{"compound": "ZrTi₃As₄ (zirconium titanium arsenide)", "space_group": "P3m1, No. 156", "method": "PBEsol+DMFT at 600 K with a fixed double counting", "magnetic ions' share of the states at the poorer edge of the gap by DMFT, taken as 0 if there is no gap or a wide band sets it [%]": 0.00}
{"compound": "CuNbO₃ (copper niobium oxide)", "space_group": "C2/m, No. 12", "method": "r2SCAN+U", "magnetic moment [μB/atom]": 0.00}